First-principles data

1. MnNi3 (space group Pmmn): r2SCAN meta-GGA Drude plasma energy ħΩ_p 5.16 eV, rms electron group velocity at EF 3.98 ×10⁵ m/s, ρλ 9.86 ×10⁻¹⁶ Ω m², ħω_p,min 4.99 eV, plasma frequency along the direction where it is highest 5.37 eV, best-axis ρλ 8.93 ×10⁻¹⁶ Ω m²
2. Rh2CuZn3 (space group Cmmm, #65): r2SCAN meta-GGA Drude plasma energy ħΩ_p 4.78 eV, rms electron group velocity at EF 8.23 ×10⁵ m/s, ρλ 18.6 ×10⁻¹⁶ Ω m², ħω_p,min 4.45 eV, plasma frequency along the direction where it is highest 5.00 eV, best-axis ρλ 16.8 ×10⁻¹⁶ Ω m²
3. cubic Laves phase GdRu2: r2SCAN meta-GGA Drude plasma energy ħΩ_p 4.86 eV, rms electron group velocity at EF 4.06 ×10⁵ m/s, ρλ 9.18 ×10⁻¹⁶ Ω m², spin polarization of the current -4 %
4. Pt3Ge (space group C2/m, #12): r2SCAN meta-GGA Drude plasma energy ħΩ_p 1.76 eV, rms electron group velocity at EF 3.25 ×10⁵ m/s, ρλ 55.4 ×10⁻¹⁶ Ω m², ħω_p,min 1.58 eV, plasma frequency along the direction where it is highest 1.95 eV, best-axis ρλ 47.0 ×10⁻¹⁶ Ω m²
5. Co7Ga (space group Fm-3m, #225): r2SCAN meta-GGA Drude plasma energy ħΩ_p 4.44 eV, rms electron group velocity at EF 3.28 ×10⁵ m/s, ρλ 12.6 ×10⁻¹⁶ Ω m², spin polarization of the current 67 %
6. YbPt2Si (space group Pnma): r2SCAN meta-GGA Drude plasma energy ħΩ_p 1.53 eV, rms electron group velocity at EF 0.95 ×10⁵ m/s, ρλ 28.2 ×10⁻¹⁶ Ω m², ħω_p,min 1.15 eV, plasma frequency along the direction where it is highest 1.77 eV, best-axis ρλ 23.3 ×10⁻¹⁶ Ω m²
7. SrZn2In (space group Pmma, #51): r2SCAN meta-GGA Drude plasma energy ħΩ_p 5.58 eV, rms electron group velocity at EF 8.17 ×10⁵ m/s, ρλ 13.7 ×10⁻¹⁶ Ω m², ħω_p,min 5.36 eV, plasma frequency along the direction where it is highest 5.77 eV, best-axis ρλ 13.3 ×10⁻¹⁶ Ω m²
8. ZrTe2 (space group C2/m, #12): r²SCAN+rVV10 Drude plasma energy ħΩ_p 0.76 eV, rms electron group velocity at EF 2.93 ×10⁵ m/s, ρλ 277 ×10⁻¹⁶ Ω m², ħω_p,min 0.56 eV, plasma frequency along the direction where it is highest 0.94 eV, best-axis ρλ 175 ×10⁻¹⁶ Ω m²
9. YNb2O6 (space group C2/m, #12): r2SCAN meta-GGA Drude plasma energy ħΩ_p 1.47 eV, rms electron group velocity at EF 2.62 ×10⁵ m/s, ρλ 61.6 ×10⁻¹⁶ Ω m², ħω_p,min 0.09 eV, plasma frequency along the direction where it is highest 2.54 eV, best-axis ρλ 20.6 ×10⁻¹⁶ Ω m²
10. YHf3 (space group P6_3/mmc, #194): r2SCAN meta-GGA Drude plasma energy ħΩ_p 3.13 eV, rms electron group velocity at EF 3.52 ×10⁵ m/s, ρλ 19.8 ×10⁻¹⁶ Ω m², ħω_p,min 2.24 eV, plasma frequency along the direction where it is highest 3.49 eV, best-axis ρλ 16.4 ×10⁻¹⁶ Ω m²
11. Hf3Mn3Ge2Si (space group P-62m, #189): r2SCAN meta-GGA Drude plasma energy ħΩ_p 2.13 eV, rms electron group velocity at EF 2.74 ×10⁵ m/s, ρλ 34.9 ×10⁻¹⁶ Ω m², ħω_p,min 1.53 eV, plasma frequency along the direction where it is highest 2.99 eV, best-axis ρλ 19.4 ×10⁻¹⁶ Ω m²
12. Au2InSb (space group Amm2, #38): r2SCAN meta-GGA Drude plasma energy ħΩ_p 7.32 eV, rms electron group velocity at EF 11.1 ×10⁵ m/s, ρλ 10.6 ×10⁻¹⁶ Ω m², ħω_p,min 6.37 eV, plasma frequency along the direction where it is highest 7.84 eV, best-axis ρλ 9.42 ×10⁻¹⁶ Ω m²
13. Rh2GeSi (space group Pmn21): r2SCAN meta-GGA Drude plasma energy ħΩ_p 2.96 eV, rms electron group velocity at EF 3.59 ×10⁵ m/s, ρλ 21.7 ×10⁻¹⁶ Ω m², ħω_p,min 1.52 eV, plasma frequency along the direction where it is highest 4.19 eV, best-axis ρλ 11.5 ×10⁻¹⁶ Ω m²
14. Ni2AsP (space group P2_1/c, #14): r2SCAN meta-GGA Drude plasma energy ħΩ_p 2.71 eV, rms electron group velocity at EF 3.21 ×10⁵ m/s, ρλ 22.8 ×10⁻¹⁶ Ω m², ħω_p,min 2.46 eV, plasma frequency along the direction where it is highest 2.90 eV, best-axis ρλ 20.2 ×10⁻¹⁶ Ω m²
15. CrCo14Ni (space group P4/mmm, #123): r2SCAN meta-GGA Drude plasma energy ħΩ_p 4.69 eV, rms electron group velocity at EF 3.72 ×10⁵ m/s, ρλ 9.67 ×10⁻¹⁶ Ω m², ħω_p,min 4.46 eV, plasma frequency along the direction where it is highest 4.80 eV, best-axis ρλ 9.39 ×10⁻¹⁶ Ω m²
16. TiFePd2 (space group P4/mmm, #123): r2SCAN meta-GGA Drude plasma energy ħΩ_p 4.04 eV, rms electron group velocity at EF 4.24 ×10⁵ m/s, ρλ 14.6 ×10⁻¹⁶ Ω m², ħω_p,min 3.90 eV, plasma frequency along the direction where it is highest 4.31 eV, best-axis ρλ 14.2 ×10⁻¹⁶ Ω m²